First-principles data

Q: What does r²SCAN+rVV10//rev-vdW-DF2 give for *CHCHCHC(CH)CHC + *O → *CCHCHC(CH)CHC + *OH on Rh(111) (remark: the same calculation in rev-vdW-DF2 missed its lab check; the slab's lower magnetic state isn't used)?
A: The activation barrier from the separately adsorbed reactants is 1.54 eV.

Task: estimate the r²SCAN+rVV10//rev-vdW-DF2 result for the reaction Ru(tmm)(CO)3* + O* → Ru(CO)3* + CH2C(CH2)CH2O* on Ru(0001) precovered with 10.1 O per nm² (1.59 nm² cell, tmm: trimethylenemethane) (remark: the same calculation in rev-vdW-DF2 missed its lab check on clean surfaces' barriers; the barrier may be far too high, as the path may not begin at the reactant's lowest pose; the barrier may be too low, as DFT didn't follow the whole path; DFT didn't follow the whole path).
Answer: activation barrier from the separately adsorbed reactants 2.39 eV

Task: estimate the RPBE//rev-vdW-DF2 result for the reaction Mo(C6H6)(CO)3* + O* → Mo(cyclo[CCHCHCHCHCH])(CO)3* + OH* on Mo(110).
Answer: activation barrier from the separately adsorbed reactants 2.66 eV

Q: What does r²SCAN+rVV10//rev-vdW-DF2 give for the reaction IrCp(CO)2* + O* → IrCp(CO)* + CO2* on Ir(111) (remark: the same calculation in rev-vdW-DF2 missed its lab check; only an estimate, as no saddle converged)?
A: The activation barrier from the separately adsorbed reactants is 0.86 eV.